* LaNbO4 [I41/a], -0.75% biaxial strain in the (001) plane: DFT (PBE) strain energy per atom 1.310 meV per atom, average in-plane normal stress (+ tensile, − compressive) -1.750 GPa
* fluorite-type CoSi2 [Fm-3m], +1% biaxial strain in the (001) plane: GFN1-xTB (tight binding) strain energy per atom 1.207 meV per atom, average in-plane normal stress (+ tensile, − compressive) 1.496 GPa
* GeN4Si2 [R3m], +3.6% biaxial strain in the (11-20) plane: SevenNet-0 (machine-learned potential) strain energy per atom 43.25 meV per atom, average in-plane normal stress (+ tensile, − compressive) 19.43 GPa
* AlGa3O6 [R3], +2% biaxial strain in the (0001) plane, other dimensions held: MACE-MPA-0 (machine-learned potential) strain energy per atom 12.38 meV per atom, average in-plane normal stress (+ tensile, − compressive) 9.781 GPa
* Hf2N4TiZr [P2/m], +2% biaxial strain in the (100) plane: DFT (PBEsol) (remark: doubtful) strain energy per atom 13.17 meV per atom
* lithium fluoride, -1% uniaxial strain along [001]: MACE-MPA-0 (machine-learned potential) strain energy per atom 0.259 meV per atom, uniaxial stress (+ tensile, − compressive) -0.975 GPa
* Ge3Sn5 [P-43m], -1.2% biaxial strain in the (001) plane: MACE-MPA-0 (machine-learned potential) strain energy per atom 1.199 meV per atom, average in-plane normal stress (+ tensile, − compressive) -0.534 GPa
* Li2Mn3NiO8 [R-3m], +1% biaxial strain in the (0001) plane: PBE+U (remark: not the ground state; doubtful: it includes the strain energy of another functional's geometry) strain energy per atom -3.561 meV per atom
* half-Heusler BiNiY, +3% biaxial strain in the (001) plane: revPBE strain energy per atom 21.87 meV per atom, average in-plane normal stress (+ tensile, − compressive) 4.811 GPa
* Mo3O12W [Pm], +1.5% biaxial strain in the (001) plane, other dimensions held: rev-vdW-DF2 strain energy per atom 4.384 meV per atom, average in-plane normal stress (+ tensile, − compressive) 3.950 GPa
* HfO8Zr3 [P-4m2], +1.5% biaxial strain in the (001) plane: SevenNet-0 (machine-learned potential) strain energy per atom 8.300 meV per atom, average in-plane normal stress (+ tensile, − compressive) 7.541 GPa
* gallium phosphide [R-3m], -0.75% biaxial strain in the (0001) plane: DFT (PBEsol) strain energy per atom 1.508 meV per atom, average in-plane normal stress (+ tensile, − compressive) -1.460 GPa
* double perovskite Ba2CaO6Os, +1% biaxial strain in the (111) plane, other dimensions held: PET-OMat-S (machine-learned potential) (remark: not the ground state) strain energy per atom 2.250 meV per atom, average in-plane normal stress (+ tensile, − compressive) 2.341 GPa
* Li6NBr3 [I4/m], -3% uniaxial strain along [100]: DFT (PBE) strain energy per atom 1.758 meV per atom, uniaxial stress (+ tensile, − compressive) -0.946 GPa
* NbSe5Te3W3 [Cm], +3% biaxial strain in the (100) plane, other dimensions held: rev-vdW-DF2 strain energy per atom 22.76 meV per atom, average in-plane normal stress (+ tensile, − compressive) 4.913 GPa
* rhombohedral barium titanate, -1% uniaxial strain along [0001]: vdW-DF-cx strain energy per atom 1.000 meV per atom, uniaxial stress (+ tensile, − compressive) -2.575 GPa